crystal, theory, shear modulus (Hill average) [GPa], Young's modulus (Hill average) [GPa], elastic constant C11 [GPa], elastic constant C12 [GPa], elastic constant C13 [GPa], elastic constant C33 [GPa]
zircon VScO4, r²SCAN, 51.94, 140.9, 279.4, 83.99, 110.0, 316.6